Computed values

formula; space group; method; result; measured
BaCa2S3; Immm; DFT (PBEsol); "density 3.270 g/cm³; mean distance to the nearest neighbour 2.800 Å; lattice constant a 4.114 Å; lattice constant b 5.469 Å; lattice constant c 14.16 Å; mean distance from the Ca site to its 5 nearest neighbours 2.729 Å"; -
BeCd2SSe2; P3m1; r2SCAN meta-GGA; "density 6.052 g/cm³; mean distance to the nearest neighbour 2.626 Å; lattice constant a 3.763 Å; lattice constant c 9.481 Å; mean distance from the Be site to its 6 nearest neighbours 2.521 Å"; -
KB2TaO6; R-3; r2SCAN meta-GGA; "density 4.475 g/cm³; mean distance to the nearest neighbour 1.574 Å; lattice constant a 5.064 Å; lattice constant c 16.93 Å; mean distance from the Ta site to its 6 nearest neighbours 1.973 Å"; -
Al3CuY3Ge2; P-62m; r2SCAN meta-GGA; "density 5.230 g/cm³; mean distance to the nearest neighbour 2.724 Å; lattice constant a 7.008 Å; lattice constant c 4.154 Å; mean distance from the Cu site to its 9 nearest neighbours 2.693 Å"; -
Ta3HfCN3; Pm-3m; r2SCAN meta-GGA; "density 14.67 g/cm³; mean distance to the nearest neighbour 2.222 Å; lattice constant a 4.444 Å; mean distance from the Ta site to its 6 nearest neighbours 2.222 Å"; -
InLiAs; P-3m1; r2SCAN meta-GGA; "density 4.771 g/cm³; mean distance to the nearest neighbour 2.657 Å; lattice constant a 4.208 Å; lattice constant c 8.927 Å; mean distance from the As site to its 7 nearest neighbours 2.674 Å"; -
Sc2Ba2P2N; I4/mmm; DFT (PBEsol); "density 4.057 g/cm³; mean distance to the nearest neighbour 2.543 Å; lattice constant a 4.289 Å; mean distance from the N site to its 4 nearest neighbours 2.144 Å"; -
NaCsTe; P-6m2; r2SCAN meta-GGA; "density 3.620 g/cm³; mean distance to the nearest neighbour 3.375 Å; lattice constant a 5.236 Å; lattice constant c 5.478 Å; mean distance from the Te site to its 3 nearest neighbours 3.023 Å"; -
KCuCl2; I-42d; HSE06 hybrid DFT; "density 2.821 g/cm³; mean distance to the nearest neighbour 2.554 Å; lattice constant a 7.099 Å; lattice constant c 8.108 Å; mean distance from the Cl site to its 2 nearest neighbours 2.364 Å"; -
Ga3Zn2Ca; P6/mmm; r2SCAN meta-GGA; "density 5.646 g/cm³; mean distance to the nearest neighbour 2.719 Å; lattice constant a 5.600 Å; lattice constant c 4.115 Å; mean distance from the Zn site to its 6 nearest neighbours 2.617 Å"; -
Zn2HgSe3; C2; r2SCAN meta-GGA; "density 6.925 g/cm³; mean distance to the nearest neighbour 2.483 Å; lattice constant a 7.237 Å; lattice constant b 3.961 Å; lattice constant c 9.535 Å; β of the conventional cell 94.43 °"; -
LiNbO3-type zinc metatitanate; -; r2SCAN meta-GGA; "density 5.221 g/cm³; mean distance to the nearest neighbour 1.889 Å; lattice constant a 5.083 Å; lattice constant c 13.75 Å; shortest distance from Zn to another atom 2.011 Å"; "a = 5.095, c = 13.718 Å (LiNbO3 type); ZnTiO3 (R-3): density 5.16 g/cm³"
Pt3CaB; P4mm; r2SCAN meta-GGA; "density 13.45 g/cm³; mean distance to the nearest neighbour 2.265 Å; lattice constant a 3.987 Å; lattice constant c 4.940 Å; mean distance from the Ca site to its 16 nearest neighbours 3.103 Å"; -
hafnium(IV) oxide; Pbcn; r2SCAN meta-GGA; "density 9.508 g/cm³; mean distance to the nearest neighbour 2.036 Å; lattice constant a 4.903 Å; lattice constant b 5.742 Å; lattice constant c 5.223 Å; mean distance from Hf to its 6 nearest neighbours 2.095 Å"; HfO2 (tetragonal, P42/nmc): density 10 g/cm³
Cr3V5; R32; r2SCAN meta-GGA; "density 6.718 g/cm³; mean distance to the nearest neighbour 2.384 Å; lattice constant a 6.648 Å; lattice constant c 7.957 Å; mean distance from Cr to its 12 nearest neighbours 2.668 Å; mean distance from V to its 12 nearest neighbours 2.650 Å"; -
CdNaCsO2; C2/m; r2SCAN meta-GGA; "density 5.120 g/cm³; mean distance to the nearest neighbour 2.334 Å; lattice constant a 12.20 Å; lattice constant b 3.909 Å; lattice constant c 8.316 Å; β of the conventional cell 100.9 °"; -